Calculated properties

Q: What does PBEsol give for Au$_{6}$Ag$_{5}$Ge (space group C2/m)?
A: The B$_{0}$ is 142 GPa.

Q: What does HSE06 give for a neutral Fe interstitial in Fe9O10 (space group P-1) (38-atom cell, Fe-rich) (remark: not the ground state; doubtful: it includes the strain energy of another functional's geometry)?
A: The E$_{form}$ is 0.11 eV.

Task: estimate the HSE06 result for the ordered Mg$_{0.5}$Cd$_{0.25}$Hg$_{0.25}$Te(11-20) surface (space group P3m1) (t$_{film}$ = 4.6 Å).
Answer: E$_{vac}$ − E$_{CBM}$ 3.06 eV

Q: What does HSE06 give for the ScRuIn(110) surface (space group I4mm) (t$_{film}$ = 11.8 Å)?
A: The theoretical electronic band gap is 0.00 eV.

Q: What does r2SCAN+D3(BJ) give for barite (BaSO$_{4}$)?
A: The theoretical electronic band gap is 7.10 eV.

Task: estimate the PBEsol result for the Sr$_{2}$IrGa$_{2}$(010) surface (space group C2/m) (t$_{film}$ = 8.7 Å).
Answer: D(E) averaged from about 0.2 eV below to about 0.2 eV above E$_{F}$ 0.769 states/eV per atom

Q: What does HSEsol+SOC give for Mg3YScCo2 (space group C2/m, no. 12)?
A: The theoretical electronic band gap is 0.00 eV.

Q: What does r2SCAN+rVV10 give for the L12 TiAl$_{3}$(111) surface (t$_{film}$ = 6.8 Å) (remark: doubtful: it includes the strain energy of another functional's geometry)?
A: The surface energy σ is 1.36 J/m².